First-principles data

hexagonal K6HgSe4 [P6_3mc, hexagonal]
functional: r2SCAN+rVV10
remark: without LO-TO splitting
highest zone-center phonon: 169 cm-1

monoclinic NaGaTeS [Cc, monoclinic]
functional: r2SCAN+rVV10
remark: without LO-TO splitting
highest zone-center phonon: 351 cm-1

Ca3Sc2Ti3O12 [P1]
functional: r²SCAN
remark: without LO-TO splitting
highest zone-center phonon: 777 cm-1

orthorhombic PbZrS3 [Pnma, orthorhombic]
functional: PBEsol
remark: without LO-TO splitting
highest zone-center phonon: 397 cm-1